First-principles data

monoclinic zirconium(IV) oxide, Nb–vacancy complex (Nb(Zr)–V(O)), charge -2, spin 1/2, on the O site with 4 Zr at a mean 2.21 Å, about C1 symmetry, nucleus: Zr with 6 O at 2.11 to 2.24 Å, 3.12 Å from the atom with the most spin by r2SCAN on HSE06 geometries (remark: hardly checked against measurements for such a metal; the isotropic part lacks core polarization; in a test radical the isotropic part was over 25% off the all-electron value) => axial ⁹¹Zr hyperfine coupling b (A∥ = a + 2b) 3.46 MHz